At the HSE06 ΔSCF on r2SCAN+rVV10 geometries level, an O atom (in HO2; bonded to H and O; accepting an H bond from O, donating an H bond to N) of the adsorbed product of the step NH2* + H2O2 → OOH* + NH3 on amorphous Si2N2O terminated with 1.7 NH2, 3.4 OH and 3.4 NH per nm² (coverage 0.85 per nm²) (remark: not checked against measurements; one small patch, and a learned potential made the glass; the surface is metastable, as it has a lower form; the product may have lower forms; less sure, as electrons probably drifted into a level that the hole pulls down) shows an O 1s binding energy shift relative to the O atom bonded to H and O in gas-phase H2O2 of -2.16 eV.

At the HSE06 at r2SCAN's lattice level, the F_i-Sc_Si complex in 4H-carborundum (4H polytype, charge -2, Cs symmetry, local vibrational mode: the 3rd highest of 4, mostly of atoms other than the defect's F, in a phonon gap) (remark: its lab check passed, but had no case like this) shows a harmonic frequency of 672 cm^-1.

At the HSE06 on r2SCAN geometries level, In2O3 in the Ia-3 structure with 3.12% substitution of In by Pb (9.5×10²⁰ cm⁻³) (periodic array of neutral dopants, site beside 6 O, at the undoped r2SCAN lattice, site symmetry 2, no spin-orbit coupling) (remark: not checked against measurements; another form is close in energy, and other methods may prefer it; unreliable, as the coarse k-mesh may polarize the carriers falsely; its carriers are neither clearly free nor bound) shows a total magnetization per dopant atom of 1 μ_B, a μ(Pb) of 0.27 μ_B and a magnetic moment on the atoms neighboring Pb of 0.42 μ_B.

According to ωB97M-V/SMD//B3LYP-D4, the first transition state for hydrolysis of the Si-N bond of the SiCN cluster model SiF3-N(CH3)2 in aqueous solution (3 further explicit waters, in pure water, associative path; at this point: Si-O forms) has a Wiberg bond index of the Si–N bond to the leaving group of 0.81, a central Si atomic charge (IAO) of 2.02 e, an IAO charge q(N) of the leaving atom of -0.72 e and a WBI(Si–O, forming) of 0.12.

According to r2SCAN meta-GGA, an In atom (bonded to 6 O; 3.75 Å from the defect) at an O vacancy (charge +2; the missing O was bonded to 3 In and 1 Zn; nearest metals In at 2.0 Å, Zn at 2.2 Å, In at 2.2 Å, In at 2.9 Å and Zn at 3.1 Å) in a-InGaZnO (In:Ga:Zn = 10:1:1) (remark: such values missed their lab check, which had only other elements; a learned potential made the glass; includes a lasting rearrangement of the glass) has a QCC C_Q for In-115 of -423 MHz and an asymmetry parameter η of the electric field gradient tensor of 0.38.

At the RPBE//rev-vdW-DF2 level, splitting of Mo(C6H6)2* into Mo(C6H6)* and C6H6* on the (321) face of molybdenum with preadsorbed hydrogen at 10.8 × 10¹⁴ cm⁻² (1.67 nm² cell) (remark: no saddle, and the path may rise further) shows an energy of the highest point on the proposed path relative to the gas-phase reactant of 0.16 eV.

According to HSE06 hybrid DFT, Hf on Ge's site next to P on Ge's site in α-quartz GeO2 in P3121 (charge 0, spin 1/2, about C1 symmetry, nucleus: O with 2 Ge at 1.73 to 1.77 Å, 1.77 Å from the atom with the most spin) (remark: this charge is never the stable one) has an isotropic ¹⁷O hyperfine constant A_iso of -106 MHz, an anisotropic part b of the ¹⁷O hyperfine interaction (A∥ = a_iso + 2b) of -12.5 MHz, a ¹⁷O quadrupole coupling constant of -7.52 MHz, a ηQ of 0.46, a Voronoi atomic spin population ρ of 0.081 electrons and a local s-channel spin population (PAW-sphere projection) of 0.012 electrons.

According to r2SCAN meta-GGA, interstitial Zn in luzonite Ga3AlAs4 in P-43m (an ordered alloy) (remark: the guest may have taken a host atom's site) has a zinc Bader net charge at a total defect charge of 0 of 0.53 e.